Relaxed structures from a DFT study of the aqueous equilibrium [Pt(OH)4(H2O)2] + C2H8N2 ⇌ [Pt(C2H8N2)(OH)4] + 2 H2O; ligand, in any protonation state: ethylenediamine

They can include metastable forms and fragments. Learned potentials proposed many of the starting structures.

A dissolved species (2 C, 12 H, 2 N, 4 O and 1 Pt atoms, singlet), relaxed in B3LYP-D4 in a continuum of water:
21
pbc="F F F"
Pt -0.313 0.527 -0.717
N 1.152 0.671 0.747
C 0.95 -0.418 1.744
C 0.549 -1.677 0.997
N -0.607 -1.35 0.116
H 2.069 0.581 0.296
H 1.135 1.589 1.204
H 0.149 -0.099 2.426
H 1.868 -0.577 2.327
H 1.37 -2.024 0.354
H 0.282 -2.483 1.694
H -0.727 -2.067 -0.606
H -1.476 -1.319 0.659
O -1.749 0.267 -2.091
O 1.08 -0.251 -1.962
O 0.043 2.347 -1.486
O -1.644 1.32 0.579
H -1.742 1.086 -2.612
H 0.619 -0.386 -2.805
H -0.517 2.95 -0.971
H -2.49 1.315 0.106

A dissolved species (2 C, 12 H, 2 N, 4 O and 1 Pt atoms, singlet), relaxed in B3LYP-D4 in a continuum of water:
21
pbc="F F F"
Pt 0.085 0.925 -0.115
N -0.116 -0.462 1.414
C -0.461 -1.787 0.826
C 0.346 -1.966 -0.447
N 0.129 -0.77 -1.309
H -0.82 -0.171 2.099
H 0.784 -0.509 1.906
H -1.538 -1.782 0.605
H -0.252 -2.591 1.545
H 1.42 -2.023 -0.221
H 0.049 -2.88 -0.98
H -0.772 -0.835 -1.795
H 0.856 -0.704 -2.03
O 2.094 0.78 0.093
O 0.07 2.516 1.107
O 0.272 2.171 -1.677
O -1.924 1.005 -0.289
H 2.399 1.654 0.38
H -0.865 2.76 1.194
H 0.329 3.055 -1.281
H -2.086 1.614 -1.026

A dissolved species (2 C, 12 H, 2 N, 4 O and 1 Pt atoms, singlet), relaxed in B3LYP-D4 in a continuum of water:
21
pbc="F F F"
Pt -0.761 -0.212 -0.561
N 0.821 1.129 -0.535
C 1.437 1.121 0.822
C 1.467 -0.312 1.324
N 0.092 -0.876 1.209
H 1.503 0.835 -1.244
H 0.515 2.073 -0.79
H 2.449 1.548 0.784
H 0.813 1.748 1.473
H 2.131 -0.927 0.702
H 1.813 -0.36 2.366
H -0.495 -0.56 1.989
H 0.115 -1.9 1.25
O -1.541 0.551 -2.247
O 0.402 -1.474 -1.628
O -1.892 1.06 0.529
O -2.213 -1.599 -0.52
H -1.154 0.026 -2.965
H -0.125 -2.277 -1.759
H -2.412 1.571 -0.111
H -2.965 -1.165 -0.086

A dissolved species with 12 outer waters (2 C, 36 H, 2 N, 16 O and 1 Pt atoms, singlet), relaxed in B3LYP-D4 in a continuum of water:
57
pbc="F F F"
Pt -0.351 -0.612 0.186
N 1.371 -0.378 1.31
C 1.544 -1.564 2.189
C 1.181 -2.796 1.38
N -0.174 -2.582 0.801
H 2.167 -0.301 0.661
H 1.364 0.497 1.853
H 0.872 -1.45 3.051
H 2.579 -1.617 2.552
H 1.886 -2.936 0.55
H 1.183 -3.701 2.004
H -0.348 -3.235 0.032
H -0.891 -2.759 1.521
O -2.056 -0.929 -0.864
O 0.771 -1.025 -1.454
O -0.413 1.326 -0.379
O -1.427 -0.232 1.862
H -1.884 -0.612 -1.771
H 0.269 -0.686 -2.227
H -1.045 1.814 0.187
H -2.312 0.053 1.566
O -0.746 2.023 3.181
H 0.186 2.216 2.945
H -0.933 1.146 2.752
O 1.646 3.69 -2.888
H 1.833 3.348 -1.978
H 1.603 4.653 -2.792
O -3.823 0.717 0.4
H -3.234 0.168 -0.178
H -3.361 1.572 0.503
O 0.674 -3.605 -2.23
H 0.775 -2.65 -1.962
H 0.961 -3.642 -3.154
O -1 -0.178 -3.467
H -0.945 0.812 -3.445
H -1.053 -0.437 -4.398
O 1.975 2.493 -0.431
H 1.062 2.081 -0.404
H 2.549 1.735 -0.686
O -2.143 -3.541 -1.79
H -1.203 -3.653 -2.046
H -2.172 -2.624 -1.423
O -1.991 -2.488 3.186
H -1.395 -2.567 3.946
H -1.801 -1.589 2.801
O 1.872 2.436 2.309
H 2.72 2.582 2.753
H 2.038 2.558 1.341
O -0.867 2.421 -2.8
H -0.742 2.015 -1.9
H -0.026 2.906 -2.953
O -2.23 2.976 1.101
H -2.092 3.909 0.882
H -1.714 2.804 1.93
O 3.144 0.069 -1.08
H 2.297 -0.375 -1.378
H 3.85 -0.257 -1.656
